With DLPNO-CCSD(T)/CBS//B3LYP-D4 plus ωB97M-V/SMD solvation, we obtain for the aqueous cleavage of the Si-O bond of Si(OH)3-OH by HF2⁻ with NH4⁺ (3 further explicit waters, etchant at 1 mol/L, its parts already together, associative path) (remark: this method missed its lab check; the change with temperature is unreliable) a per-bond log10 TST rate (rate in s⁻¹) for 1 M preassociated etchant at T = 80 °C of 3.0.

Calculations on Al–N bond cleavage by aqueous HCl in [Al(OH)₃–NH₂]⁻ (a cluster model of AlN in alkaline solution) (3 additional explicit water molecules, 1 M preassociated etchant, incoming ligand binds to the metal first) with DLPNO-CCSD(T)/CBS//B3LYP-D4 plus ωB97M-V/SMD solvation (remark: this method missed its lab check; the change with temperature is unreliable; the metal has fewer neighbors than in many solids, so may react far more easily than its film; the metal may hold too few waters; ωB97M-V's barriers on metals are below measured ones) yield a per-bond log10 TST rate (rate in s⁻¹) for 1 M preassociated etchant at T = 80 °C of 7.0.

Calculations on the F⁻-induced scission of the Hf–O bond of Hf(OH)₃-OSi(OH)₃ (a model cluster for Hf silicate) in water (extra explicit waters: 3, etchant: 1 M, path: new group binds to the metal first) with r2SCAN-D4/SMD//B3LYP-D4 (remark: this method missed its lab check; the change with temperature is unreliable; the metal has fewer neighbors than in many solids, so may react far more easily than its film; the metal may hold too few waters; ωB97M-V's barriers on metals are below measured ones; forms with a further bridge, which can be much lower, were left out) yield a log10(k_Eyring/s⁻¹) per bond at 80 °C with 1 mol/L etchant of 5.9.

With DLPNO-CCSD(T)/CBS//B3LYP-D4 plus ωB97M-V/SMD solvation, we obtain for the aqueous cleavage of the Si-O bond of Si(OH)3-OSiH3 (a cluster model of SiO2) by HCl (3 further explicit waters, etchant at 1 mol/L, its parts already together, associative path) (remark: this method missed its lab check; the change with temperature is unreliable) a per-bond log10 TST rate (rate in s⁻¹) for 1 M preassociated etchant at T = 80 °C of -1.4.

With PBE0-D3(BJ)/SMD//B3LYP-D4, we obtain for the reaction in which peracetic acid oxidizes the Si–Ge bond of the SiGe model cluster SiH₃–GeH₃ in water (one-step oxidation, [etchant] = 1 M, 3 extra explicit H2O) (remark: this method missed its lab check; the change with temperature is unreliable; ωB97M-V's barriers for Ge and SiGe are far above those from measured etch rates) a log10(k_Eyring/s⁻¹) per bond at 80 °C with 1 mol/L etchant of -3.4.

Calculations on the aqueous cleavage of the Hf-O bond of Hf(OH)3-OZr(OH)3 (a cluster model of doped or mixed HfO2) by acid hydrolysis with H3O⁺ (hydrolytic pathway, 1 M etchant, 3 added explicit waters) with ωB97M-V/C-PCM//B3LYP-D4 (remark: this method missed its lab check; the change with temperature is unreliable; the metal has fewer neighbors than in many solids, so may react far more easily than its film; the metal may hold too few waters; ωB97M-V's barriers on metals are below measured ones; forms with a further bridge, which can be much lower, were left out) yield a log10(k_Eyring/s⁻¹) per bond at 80 °C with 1 mol/L etchant of -0.4 and a log10(k_Eyring/s⁻¹) per bond at 160 °C with 1 mol/L etchant of 1.9.

With LC-ωPBE-D3(BJ)/SMD//B3LYP-D4, we obtain for the aqueous cleavage of the Si-Si bond of Si(AsH2)(SiH3)(OH)-SiH3 (a cluster model of silicon with arsenic) by HF (3 further explicit waters, etchant at 1 mol/L, associative path) (remark: this method missed its lab check; the change with temperature is unreliable) a log10(k_Eyring/s⁻¹) per bond at 80 °C with 1 mol/L etchant of -5.2.

Calculations on the oxidation of the Ge–S bond in the GeS₂ cluster model GeH₂(OH)-SGeH₃ by Br₂ in aqueous solution (3 additional explicit water molecules, 1 M etchant, stepwise oxidation) with ωB97M-V/C-PCM//B3LYP-D4 (remark: this method missed its lab check; the change with temperature is unreliable; the vibrations don't confirm a saddle; B3LYP-D4 and ωB97M-V disagree, so the saddle may be misplaced) yield a log10(k_Eyring/s⁻¹) per bond at 80 °C with 1 mol/L etchant of 5.2.